DFT results

According to PBEsol, a sheet of TiSSe (+2.4% in-plane uniaxial strain perpendicular to the shortest lattice vector, other dimensions fixed) (remark: doubtful) has a density of electronic states g(E) within roughly 0.2 eV on either side of the Fermi level of 0.190 states/eV per atom.

According to PW91, ordered Cd0.5Zn0.5S (C2/m, No. 12) (lattice parameters set to CuZnS2 values) (remark: doubtful: the gap is so narrow that the bands may be crossed or inverted) has a computed minimum vertical band gap of 0.811 eV.